First-principles data

We ran r2SCAN+rVV10 on LiNiCuZnSb2 (space group I212121) and found that its volume is 17.3 Å^3/atom.